{"formula": "Mo(NH2)(CO)5 adsorbed on Mo/N-terminated β-Mo2N(001)", "xc": "rev-vdW-DF2", "shortest bond from adsorbate Mo to surface Mo [angstrom]": 2.98, "shortest interfacial C–Mo bond, adsorbate C to surface Mo [angstrom]": 2.02, "shortest interfacial O–Mo bond, adsorbate O to surface Mo [angstrom]": 2.13, "shortest interfacial N–Mo bond, adsorbate N to surface Mo [angstrom]": 2.16, "d_max(Mo-C) within the adsorbate [angstrom]": 2.24, "d_max(C-O) within the adsorbate [angstrom]": 1.26}
{"formula": "Mo adatom bearing a cyclic C(CHCH3)CHCHCHCHCH ligand on Mo(110)", "xc": "rev-vdW-DF2", "shortest bond from adsorbate Mo to surface Mo [angstrom]": 2.39, "shortest interfacial C–Mo bond, adsorbate C to surface Mo [angstrom]": 2.17, "shortest interfacial H–Mo bond, adsorbate H to surface Mo [angstrom]": 2.04, "d_C–H of the adsorbed species [angstrom]": 1.16, "maximum C–C bond distance in the adsorbate [angstrom]": 1.51, "d_Mo–C of the adsorbed species [angstrom]": 2.46}
{"formula": "Mo(N(CH3)2)3 on Si-terminated Mo3Si(110)", "xc": "rev-vdW-DF2", "shortest bond from adsorbate Mo to surface Mo [angstrom]": 2.42, "shortest interfacial Mo–Si bond, adsorbate Mo to surface Si [angstrom]": 2.52, "shortest interfacial N–Mo bond, adsorbate N to surface Mo [angstrom]": 2.27, "d_max(Mo-N) within the adsorbate [angstrom]": 2.16, "d_max(C-N) within the adsorbate [angstrom]": 1.48}